Calculated properties

crystal & case & method & remark & thermodynamic charge-state transition energy (+1/0) measured from the valence band top of 4H-SiC [eV] & thermodynamic charge-state transition energy (0/-1) measured from the valence band top of 4H-SiC [eV] \\
\hline
C_i near the SiO₂/4H-SiC interface, polar (0001) and (000-1) faces & 3.3 Å into the amorphous SiO2 from interface 1, the Si face, (0001), of 4H-SiC against SiO2, bonded to 1 O + 1 Si at charge +2, bonded to 1 O + 2 Si at charge -2 & r²SCAN & one site in one model; includes a wider rearrangement of the stack; the same calculation in HSE06 missed its lab check & 0.14 & 2.14 \\